Calculated properties

Compound, Space group, Case, Functional, Remark, Result
orthorhombic SnSi3, Imm2, "(010)-oriented surface, slab thickness 19.8 Å, H-passivated", HSE06 hybrid DFT, -, calculated energy gap 0.80 eV
monoclinic Sr4CuAg3Zn2, Cm, -, GGA-PBEsol, -, density of states within about 0.4 eV of the Fermi energy 0.547 states/eV per atom; highest phonon frequency at q = 0 for the cell used in the calculation 189.2 cm⁻¹; mixing energy relative to Sr2Cu2Zn and Sr2Ag2Zn in the Immm structure 4.247 meV/atom
orthorhombic InGaBAs3, Imm2, "Ge(As) (next to 2 B), 1 out of 15", HSE06 hybrid DFT, -, calculated largest eigenvalue gap in the neighborhood of the Fermi level 0.293 eV; calculated HOMO-LUMO gap 0.000 eV
monoclinic In3AlN4, Pm, "Va(Al)^× (site 1 of 2), supercell size: 32 atoms", GGA-PBEsol, "doubtful: the moment doesn't fit the electron count, so bands are partly filled on this k-mesh", total spin moment per cell 2.878 μB; max. atomic spin moment m_s 0.561 μB
ScCu4Al, F-43m, "neutral Sc-on-Cu antisite, 24-atom cell", MS-PBEl, -, density of states within about 0.4 eV of the Fermi energy 0.385 states/eV per atom
orthorhombic Sc4As3S, Cmmm, "As(i)^×, 32-atom cell, chemical potentials of the pure elements", r²SCAN+SOC, doubtful: it includes the strain energy of another functional's geometry, formation enthalpy 3.97 eV
orthorhombic CsRbPdSe2, Imm2, "(010)-oriented surface, slab thickness = 15.2 Å", TM, -, ionisation energy 3.84 eV
trigonal palladium metaarsenate, P-31m, -, PET-OMat-S (machine-learned potential), -, volume 11.1 Å3/atom
Zr3Ta2AlC2, P3m1, "Cd substituting for Al, 1 in 4", HSE06 hybrid DFT, -, density of states within about 0.4 eV of the Fermi energy 0.503 states/eV per atom
triclinic In3AlSb4, P-1, "H(i)^×, 32-atom cell, chemical potentials of the pure elements", HSE06 hybrid DFT, doubtful: it includes the strain energy of another functional's geometry, formation enthalpy 0.76 eV
monoclinic FeIr5, Cm, -, OFR2, -, density of states within about 0.2 eV of the Fermi energy 1.122 states/eV per atom; spin polarization ratio near the Fermi energy 12.68 %; max. atomic spin moment m_s 2.860 μB
rhombohedral BFO, R3c, "Zr(Fe), 1 out of 8", PBEsol+DMFT, -, largest local d moment surviving at long times in the paramagnet 4.725 μB; highest instantaneous on-site magnetic moment of the d electrons 4.750 μB
orthorhombic ZrSnSe4, Pmn21, "two-dimensional crystal, 2-layer-thick film", r2SCAN meta-GGA, -, E_vac − E_F 6.15 eV
Mg4RhNi, P4/mmm, "neutral Mg-on-Rh antisite, 24-atom cell, from the pure elements", DFT-LDA, doubtful: it includes the strain energy of another functional's geometry, formation enthalpy 1.16 eV
TaMoIr2, P4/mmm, "neutral Ta vacancy, 32-atom cell, from the pure elements", r2SCAN meta-GGA, -, formation enthalpy 4.45 eV
monoclinic Y4Ag4Se3STe4, Pm, -, r²SCAN+D3(BJ), doubtful, conduction-band effective mass 0.59 mₑ
tetragonal Ir3PtAl4, P4/mmm, -, MS-PBEl, -, calculated energy gap 0.00 eV
rhombohedral manganese carbodiimide, R-3m, -, r2SCAN meta-GGA, -, max. atomic spin moment m_s 4.346 μB
Ga2GeTe, I-42d, "(110) surface, 12.6 Å film", HISS, -, electron affinity χ 3.83 eV
orthorhombic In2Au6SnSb, Pmm2, -, r2SCAN meta-GGA, -, density of states within about 0.4 eV of the Fermi energy 0.359 states/eV per atom
TlSe-type InGaTe2, -, -, optB88-vdW, -, calculated HOMO-LUMO gap 0.000 eV
tetragonal FeRh4ZnIn2, P4/mmm, -, HSEsol, -, density of states within about 0.4 eV of the Fermi energy 0.161 states/eV per atom; spin polarization ratio near the Fermi energy -22.95 %; max. atomic spin moment m_s 3.709 μB
tetragonal copper zinc tin sulfide, I-4, "Lu(Sn), 1 out of 4", rev-vdW-DF2, doubtful: it includes the strain energy of another functional's geometry, ΔE_sub -2.84 eV
Ni4CuSe8, F-43m, -, SevenNet-0 (machine-learned potential), without LO-TO splitting, highest-frequency Γ mode without LO–TO splitting 251 cm⁻¹